DFT results

Formula  Space group  Case  Theory  Remark  Result
GeS2  P3121  -0.75% biaxial strain in the (0001) plane  CHGNet 0.3.0 (machine-learned potential)  without LO-TO splitting  maximum zone-center phonon frequency (no LO-TO splitting) 325 cm-1
LiHfIrGe  F-43m  on the lattice of LiHfIrSi  DFT-PBEsol  -  lowest zone-center optical phonon frequency (negative if imaginary) 175.7 cm-1